DFT results

With HISS, we obtain for a pair made of B substituting for Si and interstitial H in β-Si3N4 (total spin moment of 1 μB in the -1 charge state and 0 μB in the -2 charge state, with a metastable structure in the -1 charge state) (remark: it has rearranged away from the named sites; one charge is never the lowest (negative U); the pair isn't bound at some charges; such values missed their lab check) a vertical PL energy, conduction band electron captured by the defect at q = -1 of 2.88 eV, a vertical defect-to-conduction-band transition energy, initial charge -2 of 4.90 eV, a photon energy of vertical emission on hole capture at charge -2, if radiative of 1.73 eV and a Franck-Condon photoionization energy for hole release from charge -1 of 3.74 eV.
Calculations on interstitial N in monoclinic HfO2 [P21/c] (net spin 1 μB at charge -2 and 0 μB at charge -3) with HSE06 (remark: one charge is never the lowest (negative U); the same atoms are lower as another defect; the host also self-traps holes; such energies were too low in their lab check) yield a photon energy of vertical emission on hole capture at charge -3, if radiative of 1.28 eV and a Franck-Condon photoionization energy for hole release from charge -2 of 4.92 eV.
With DD-r2SCAN, we obtain for Fe on Si's site in diamond cubic Si [Fd-3m] (net spin 3 μB at charge +1 and 4 μB at charge 0) (remark: the spin is unsure; such values missed their lab check) a vertical PL energy, conduction band electron captured by the defect at q = +1 of 0.94 eV, a vertical defect-to-conduction-band transition energy, initial charge 0 of 1.08 eV, a photon energy of vertical emission on hole capture at charge 0, if radiative of 0.06 eV and a Franck-Condon photoionization energy for hole release from charge +1 of 0.20 eV.
Calculations on Sc on Ga's site next to a vacancy of N in wurtzite GaN [P63mc] (net spin 0 μB at charge +3 and 1 μB at charge +2, in a metastable form at charge +2) with HSE06 (remark: the pair isn't bound at some charges; such energies were too low in their lab check) yield a vertical PL energy, conduction band electron captured by the defect at q = +3 of 1.69 eV and a Franck-Condon photoionization energy for hole release from charge +3 of 1.52 eV.
With HISS, we obtain for Ni substituting for Si in 4H-SiC (hexagonal Si site, spin moment 2 μB in charge state 0 and 3 μB in charge state -1) (remark: such values missed their lab check) a vertical PL energy, conduction band electron captured by the defect at q = 0 of 2.41 eV, a vertical defect-to-conduction-band transition energy, initial charge -1 of 2.99 eV, a photon energy of vertical emission on hole capture at charge -1, if radiative of 0.69 eV and a Franck-Condon photoionization energy for hole release from charge 0 of 1.27 eV.
With HISS, we obtain for a vacant Ga site in cubic GaAs (total magnetic moment 2 μB for q = -1 and 1 μB for q = -2) (remark: such values missed their lab check) a vertical PL energy, conduction band electron captured by the defect at q = -1 of 0.72 eV, a vertical defect-to-conduction-band transition energy, initial charge -2 of 1.25 eV, a photon energy of vertical emission on hole capture at charge -2, if radiative of 0.47 eV and a Franck-Condon photoionization energy for hole release from charge -1 of 1.00 eV.
With DD-r2SCAN, we obtain for a pair made of Mg substituting for Si and interstitial H in alpha-quartz SiO2 (total spin moment of 0 μB in the +1 charge state and 1 μB in the 0 charge state, with a metastable structure in the +1 charge state) (remark: it has rearranged away from the named sites; a lower electronic state was found; such values missed their lab check) a vertical PL energy, conduction band electron captured by the defect at q = +1 of 2.04 eV and a Franck-Condon photoionization energy for hole release from charge +1 of 8.54 eV.
With r²SCAN, we obtain for Cr on Ga's site in beta-Ga2O3 [C2/m] (on the Ga site with 4 O neighbours at a mean 1.84 Å, net spin 1 μB at charge +2 and 2 μB at charge +1, in a metastable form at charge +1) (remark: such energies were too low in their lab check) a vertical PL energy, conduction band electron captured by the defect at q = +2 of 1.30 eV.
Calculations on Os substituting for Al in alpha-Al2O3 (total magnetic moment 2 μB for q = +1 and 1 μB for q = 0) with r²SCAN (remark: such energies were too low in their lab check) yield a vertical PL energy, conduction band electron captured by the defect at q = +1 of 3.28 eV, a vertical defect-to-conduction-band transition energy, initial charge 0 of 5.30 eV, a photon energy of vertical emission on hole capture at charge 0, if radiative of 1.85 eV and a Franck-Condon photoionization energy for hole release from charge +1 of 3.87 eV.
With HISS, we obtain for Re substituting for Zr in monoclinic ZrO2 [P21/c] (total magnetic moment 1 μB for q = -2 and 0 μB for q = -3) (remark: one charge is never the lowest (negative U); the spin is unsure; the host also self-traps holes; such values missed their lab check) a photon energy of vertical emission on hole capture at charge -3, if radiative of 4.52 eV.
Calculations on Cu on Hf's site in HfZrO4 [Pc] (net spin 2 μB at charge -1 and 1 μB at charge -2) with HSE06 (remark: the host also self-traps holes; such energies were too low in their lab check) yield a photon energy of vertical emission on hole capture at charge -2, if radiative of 0.47 eV and a Franck-Condon photoionization energy for hole release from charge -1 of 2.42 eV.